Computed values

Within DFT-PBE, the (110) face of cadmium zinc telluride CdZnTe₂ (I4̄2d) (4.4 Å thick film) is found to have a γ_surf of 0.21 J/m².
Within r2SCAN+D4, a neutral Li-on-Al antisite defect (Li_Al) in lithium aluminum silicide LiAlSi (P4/nmm) (24-atom supercell, elemental reference states) (remark: doubtful: it includes the strain energy of another functional's geometry) is found to have a formation energy of 0.02 eV.
GaIn₃Se₂S₂ (P3m1) was studied in HSE06@PBE, where its computed widest DOS gap near the Fermi level EF equals 1.117 eV and its computed E_gap (HOMO-LUMO) equals 1.117 eV.
the titanium niobium oxide TiNbO₄ (Cmmm) was studied in vdW-DF, where its computed band gap equals 0.00 eV.
Within DFT-PBE, the neutral Zn vacancy (V_Zn) (site 3 of 3) in magnesium zinc oxide MgZn₂O₃ (P2/m) (48-atom supercell) is found to have a mean outward relaxation of the nearest neighbours around the defect of 0.136 Å and a largest displacement of a host atom of 0.142 Å.
The (112̄0) face of hcp Y (5.4 Å thick film) was studied in rev-vdW-DF2 (remark: doubtful: it includes the strain energy of another functional's geometry), where its γ_surf equals 1.16 J/m².
Within PET-OMAD-S (machine-learned potential), an As atom occupying a Te lattice site (As_Te) (site 4 of 5) in magnesium zinc telluride Mg₂Zn₃Te₅ (R3m) (1-in-20 replacement) is found to have a ΔE_sub of 1.39 eV.
A neutral native Cl interstitial (Clᵢ) in cesium rubidium chloride Cs₃RbCl₄ (Cmmm) (32-atom supercell) was studied in DFT-PBE, where its largest displacement of a host atom equals 1.968 Å.